Calculated properties

[r2SCAN meta-GGA] Sr5Ti5O13 (P-1): maximum local magnetic moment = 0.38 Bohr magnetons, μ_0M_s = 0.16 T, magnitude of the spin polarization at the Fermi level = 97 %, energy advantage of parallel spin alignment over the best alternative arrangement = 16 meV per magnetic atom